Calculated properties

formula & case & theory & remark & distance from Pd to its nearest atom [Å] \\
\hline
an extra Pd atom in hydrogenated amorphous silicon carbonitride (SiCN:H) with 39% H & charge -1, mean over cells' lowest sites & r2SCAN & this method missed its lab check; the glass is a bond-switching model & 2.00 \\